First-principles data

We ran HSE06 hybrid DFT on the $\mathrm{Ge_{In}}$–$\mathrm{Zn_{In}}$ center in c-indium(III) oxide (charge +1, spin 1/2, on the In site with 6 O at a mean 2.18 Å and the In site with 6 O at a mean 2.19 Å, about C1 symmetry, nucleus: In with 6 O at 2.14 to 2.26 Å, 4.71 Å from the atom with the most spin) (remark: a lower, rearranged state exists) and found that its quadrupole coupling eQVzz/h of ¹¹⁵In is 94.3 MHz, its field-gradient asymmetry η is 0.72, its net spin on the atom (in its Voronoi cell) is -0.001 electrons, its net s spin on the atom (in its PAW sphere) is -0.004 electrons and its net d spin on the atom (in its PAW sphere) is 0.004 electrons.